Calculated properties

We ran r2SCAN with a full core hole on an O atom (neighbours Ga at 1.80 Å (which has 4 O), Zn at 1.86 Å (4 O), Zn at 1.94 Å (4 O); 2.52 Å from the defect) at an O vacancy (charge +2; the missing O was bonded to 1 In, 1 Ga and 1 Zn; nearest metals In at 1.7 Å, Zn at 2.1 Å, Zn at 3.0 Å, Ga at 3.1 Å and Ga at 3.4 Å) in glassy InGaZnO4 (1 eV smearing, energy calibration from the experimental ZnO peak position) (remark: such values missed their lab check; a learned potential made the glass; includes a lasting rearrangement of the glass) and found that its rising-edge energy at 0.25 Mb in the O K-edge absorption spectrum is 532.25 eV, its E_centroid (O K-edge XAS, 528–548 eV) is 538.74 eV, its position of the 1st of 4 absorption peaks at the O K edge is 535.2 eV, its O K-edge XAS peak position (peak 2 of 4) is 536.7 eV, its O K-edge absorption peak energy (3rd of 4 peaks) is 542.1 eV and its photon energy of the 4th of 4 absorption maxima at the oxygen K edge is 546.6 eV.